Simulation summary

| formula | system | theory | mean Born effective charge of Zn (perpendicular to c) [e] | mean Born effective charge of Zn (along c) [e] | mean Born effective charge of Cd (perpendicular to c) [e] | mean Born effective charge of Cd (along c) [e] | mean Born effective charge of O (perpendicular to c) [e] | mean Born effective charge of O (along c) [e] |
|---|---|---|---|---|---|---|---|---|
| wurtzite-type ZnO with cadmium substituted on 8.33% of the cation sites | (0001) layer biaxially strained by -1%, one Zn44Cd4O48 quasirandom cell, no configurational averaging | r²SCAN+rVV10 | 2.09 | 2.16 | 2.19 | 2.26 | -2.10 | -2.17 |